Q: What does ωB97X-D3(BJ) give for the pre-reaction complex of the gas-phase protolysis AlF3 + PH3 → Al(PH2)F2 + HF (in the singlet electronic state)?
A: The r_Al–F (bond cleaved in the reaction) is 1.66 Å, the Mayer bond order of the reaction's scissile Al–F bond is 1.06, the r_H–P (bond cleaved in the reaction) is 1.41 Å, the Mayer bond order of the reaction's scissile H–P bond is 0.96, the distance between the Al and P atoms that become bonded in the reaction is 2.47 Å and the Mayer bond index of the Al-P bond that the reaction creates is 0.54.